| Formula | Symmetry | System | Method | Result | measured |
|---|---|---|---|---|---|
| TaNb<sub>2</sub>C<sub>3</sub>(001) surface | Immm, #71 | 9.5 Å thick film | DFT-PBE | average distance from each atom to its closest neighbor 2.168 Å; slab thickness between the outermost nuclei 7.904 Å; minimum distance between any two atoms 2.095 Å | - |
| ordered Ge<sub>0.75</sub>Si<sub>0.25</sub>O<sub>2</sub> | Immm, #71 | neutral V<sub>Ge</sub> (site 2 of 2), 36-atom supercell, elemental reference states | MACE-MPA-0 (machine-learned potential) | ΔE<sub>f</sub> 10.58 eV | - |
| In4PAs2Sb | R3m | neutral P-on-Sb antisite, 32-atom cell, from the pure elements | DFT-PBEsol | ΔE<sub>f</sub> -0.36 eV | - |
| omega-Zr | P6/mmm | (0001) surface, 14.5 Å film | vdW-DF-cx | work function 2.85 eV | Zr (hcp, P63/mmc): work function = 4.1 eV (298.15 K) |